First-principles data

Calculations on the cesium gallium oxide CsGaO2 [I-42d] with r²SCAN yield a computed band gap of 3.94 eV.
Calculations on Cs2ZnSn intermetallic [I4/m] with r²SCAN yield a computed band gap of 0.00 eV.
With HSE, we obtain for the rubidium scandium fluoride Rb2ScF5 [P4/mmm] a computed band gap of 8.45 eV.
With r²SCAN, we obtain for EuBeF4 [I41/a] a computed band gap of 1.53 eV.